We ran DFT (r2SCAN) on Pd4MgSr2Sb3 (P-4m2) and found that its elastic constant (C11) is 126 GPa, its elastic constant (C12) is 37.9 GPa, its elastic constant (C13) is 71.5 GPa, its elastic constant (C33) is 112 GPa and its elastic constant (C66) is 21.5 GPa.
When CuCoAlSe4 (P4122) is calculated with DFT (r2SCAN), the states at the Fermi level per eV per atom of its element (Cu 3d) is 0.59, the states at the Fermi level per eV per atom of its element (Co 3d) is 0.76, the states at the Fermi level per eV per atom of its element (Al 3p) is 0.072 and the states at the Fermi level per eV per atom of its element (Se 4p) is 0.58.
We ran DFT (r2SCAN) on RuRh2In4 (I4/mmm) and found that its electrons per atom (filled shells, In 5p) is 1.9 and its band centre from the Fermi level (filled shells, In 5p) is -3.81 eV.
When GaCa6Sb2 (P-62m) is calculated with r2SCAN+rVV10, the states at the Fermi level is 0.27 per eV per atom.
When Mo4Nb2Si5 (Ibam) is calculated with DFT (r2SCAN), the unscreened plasma energy of free electrons is 2.75 eV, the least unscreened plasma energy over polarisations is 1.86 eV, the lowest plasmon is 21.42 eV, the sunlight absorbed by an opaque piece is 43 %, the daylight through a 10 nm film is 22 % and the width of hyperbolic range is 0.00 eV.
We ran DFT (r2SCAN) on PtPd3La2Ge4 (P-4m2) and found that its formation energy is -0.91 eV/atom.
We ran r2SCAN+rVV10 on disilicon hexabromide (C2/m) and found that its gap slope with pressure is -151 meV/GPa, its computed gap slope with log volume is 1.33 eV, its computed least direct gap slope with log volume is -0.41 eV and its hydrostatic bulk modulus is 8.8 GPa.
We ran DFT (r2SCAN) on TaScLa2O7 (Imma) and found that its mean Bader charge (La) is 2.16 e, its mean Bader charge (Sc) is 2.14 e, its mean Bader charge (Ta) is 3.04 e and its mean Bader charge (O) is -1.36 e.